DFT results

orthorhombic SnSc7S5 in Cmcm, no. 63 was studied in r2SCAN, where its electronic density of states N(E_F) with SO coupling equals 0.74 per eV per atom.
Within r2SCAN+rVV10, monoclinic Nb5RhTe12 in C2/m, no. 12 is found to have an electronic density of states N(E_F) with SO coupling of 0.46 per eV per atom.
Ni2Pt in C2/m was studied in r2SCAN, where its electronic density of states N(E_F) with SO coupling equals 1.16 per eV per atom and its cohesive energy with SOC equals 4.82 eV per atom.
Within r2SCAN, rhombohedral Ga2Au4CuCa in R-3m, no. 166 is found to have an electronic density of states N(E_F) with SO coupling of 0.33 per eV per atom.
Within r2SCAN, tetragonal IrRh2Ni in P4mm, no. 99 is found to have an electronic density of states N(E_F) with SO coupling of 1.07 per eV per atom and a cohesive energy with SOC of 5.35 eV per atom.
Within r2SCAN, Sc3SnSe2 in Immm is found to have an electronic density of states N(E_F) with SO coupling of 0.38 per eV per atom.
tetragonal Al3Hf2Ge3 in P-4m2, no. 115 was studied in r2SCAN, where its electronic density of states N(E_F) with SO coupling equals 0.39 per eV per atom.
Within r2SCAN, monoclinic AlPt5Sc6 in P2/m, no. 10 is found to have an electronic density of states N(E_F) with SO coupling of 0.54 per eV per atom and a cohesive energy with SOC of 5.61 eV per atom.
Within r2SCAN, CaAu2Al4 in Pnma is found to have an electronic density of states N(E_F) with SO coupling of 0.28 per eV per atom.
Within r2SCAN, tetragonal Pt4HfCa2Si3 in P-4m2, no. 115 is found to have an electronic density of states N(E_F) with SO coupling of 0.59 per eV per atom and a cohesive energy with SOC of 5.49 eV per atom.
Al2Hf5N3 in R-3m was studied in r2SCAN, where its electronic density of states N(E_F) with SO coupling equals 0.34 per eV per atom and its cohesive energy with SOC equals 6.48 eV per atom.
tetragonal Sn3Au4Ba2Sb in P-4m2, no. 115 was studied in r2SCAN, where its electronic density of states N(E_F) with SO coupling equals 0.46 per eV per atom.
Within r2SCAN, orthorhombic PtSbSe in Pmn21, no. 31 is found to have an electronic density of states N(E_F) with SO coupling of 0.53 per eV per atom.
orthorhombic PtIrCa2Ge4 in Amm2, no. 38 was studied in r2SCAN, where its electronic density of states N(E_F) with SO coupling equals 0.36 per eV per atom.
tetragonal SnTiAs in P4/nmm, no. 129 was studied in r2SCAN, where its electronic density of states N(E_F) with SO coupling equals 0.58 per eV per atom.
monoclinic In3AuSr2 in Cm, no. 8 was studied in r2SCAN, where its electronic density of states N(E_F) with SO coupling equals 0.48 per eV per atom.
monoclinic Pt2Ca3As4 in C2/m, no. 12 was studied in r2SCAN, where its electronic density of states N(E_F) with SO coupling equals 0.33 per eV per atom.
TaRu5Ga4 in P4/mmm was studied in r2SCAN, where its electronic density of states N(E_F) with SO coupling equals 0.56 per eV per atom.
Within r2SCAN, NbAuAl in P-6m2 is found to have an electronic density of states N(E_F) with SO coupling of 0.66 per eV per atom.
Within r2SCAN, monoclinic NiCoHf4P2 in Pm, no. 6 is found to have an electronic density of states N(E_F) with SO coupling of 0.53 per eV per atom and a cohesive energy with SOC of 5.99 eV per atom.
hexagonal RhTi6Sb2 in P-62m, no. 189 was studied in r2SCAN, where its electronic density of states N(E_F) with SO coupling equals 0.73 per eV per atom.
Within r2SCAN, orthorhombic RuWTa14 in Cmmm, no. 65 is found to have an electronic density of states N(E_F) with SO coupling of 0.96 per eV per atom and a cohesive energy with SOC of 7.52 eV per atom.
Within r2SCAN, monoclinic Au5Ag6Pt in C2/m, no. 12 is found to have an electronic density of states N(E_F) with SO coupling of 0.27 per eV per atom.
Within r2SCAN, monoclinic Nb6Ta2Zr in C2/m, no. 12 is found to have an electronic density of states N(E_F) with SO coupling of 1.36 per eV per atom and a cohesive energy with SOC of 6.49 eV per atom.
tetragonal PtRuTa2 in I4/mmm, no. 139 was studied in r2SCAN, where its electronic density of states N(E_F) with SO coupling equals 0.62 per eV per atom and its cohesive energy with SOC equals 7.09 eV per atom.
Within r2SCAN, WFe2 in Fd-3m is found to have an electronic density of states N(E_F) with SO coupling of 0.92 per eV per atom and a cohesive energy with SOC of 5.46 eV per atom.
Within r2SCAN, In3Sn in P4/mmm is found to have an electronic density of states N(E_F) with SO coupling of 0.47 per eV per atom.
cubic Ga2Co6Hf3 in Im-3m, no. 229 was studied in r2SCAN, where its electronic density of states N(E_F) with SO coupling equals 1.10 per eV per atom.
tetragonal GaInHfSc in P4mm, no. 99 was studied in r2SCAN, where its electronic density of states N(E_F) with SO coupling equals 0.68 per eV per atom.
monoclinic Y5As4Te in C2/m, no. 12 was studied in r2SCAN+rVV10, where its electronic density of states N(E_F) with SO coupling equals 0.20 per eV per atom.
AuCu3-type Pt3Lu was studied in r2SCAN, where its electronic density of states N(E_F) with SO coupling equals 0.72 per eV per atom and its cohesive energy with SOC equals 5.99 eV per atom.
tetragonal SnSc8 in I4/mmm, no. 139 was studied in r2SCAN, where its electronic density of states N(E_F) with SO coupling equals 1.19 per eV per atom.